1. tetragonal cadmium germanium nitride in I-42d, no. 122, Ag_Cd defect, Ag doping level: 10%: HSE06 calculated energy gap between occupied and unoccupied states 1.048 eV, net μ_spin per cell 1 Bohr magnetons, max. atomic spin moment m_s 0.316 Bohr magnetons
2. monoclinic AuAsO3 in C2/m, no. 12: PBEsol+D3(BJ) calculated energy gap between occupied and unoccupied states 0.000 eV
3. triclinic Ta3Nb3AsP5 in P1, no. 1: PBEsol calculated energy gap between occupied and unoccupied states 0.000 eV
4. triclinic vanadyl difluoride in P1, no. 1, Sc_V defect (site 4 of 4), on 1 of 12 sublattice sites: PBEsol calculated energy gap between occupied and unoccupied states 0.117 eV
5. triclinic CuZn2P2O8 in P-1, no. 2: HSE06 calculated energy gap between occupied and unoccupied states 3.936 eV, max. atomic spin moment m_s 0.776 Bohr magnetons
6. hexagonal yttrium indate in P6_3cm, no. 185, Sr_Y defect (site 2 of 2), on 1 of 6 sublattice sites: DD-RSH-CAM calculated energy gap between occupied and unoccupied states 0.000 eV, net μ_spin per cell 1 Bohr magnetons, max. atomic spin moment m_s 0.134 Bohr magnetons
7. CaGeO3 perovskite in Pnma, V substituting for Ge, 1 in 8: r2SCAN+rVV10 calculated energy gap between occupied and unoccupied states 0.782 eV
8. In5GaAs3Sb3 in P3m1, neutral In vacancy (site 4 of 5), 36-atom cell: PBEsol calculated energy gap between occupied and unoccupied states 0.000 eV
9. trigonal Al4P2AsSb in P3m1, no. 156, neutral V_Al defect (next to 1 As and 3 Sb), 72-site supercell: LDA (remark: doubtful: the moment doesn't fit the electron count, so bands are partly filled on this k-mesh) calculated energy gap between occupied and unoccupied states 0.000 eV
10. monoclinic La6P3As2Bi in C2/m, no. 12, neutral Bi_i defect, 36-site supercell: HSE06 calculated energy gap between occupied and unoccupied states 0.000 eV
11. triclinic Rb5Co2O4 in P-1, no. 2, Fe_Co defect (3-fold site), on 1 of 8 sublattice sites: r2SCAN0 calculated energy gap between occupied and unoccupied states 3.311 eV, net μ_spin per cell 21 Bohr magnetons, max. atomic spin moment m_s 3.364 Bohr magnetons
12. orthorhombic FeAl2 in Fddd, no. 70, Rh_Fe defect, on 1 of 16 sublattice sites: PBEsol (remark: doubtful: the moment doesn't fit the electron count, so bands are partly filled on this k-mesh) calculated energy gap between occupied and unoccupied states 0.000 eV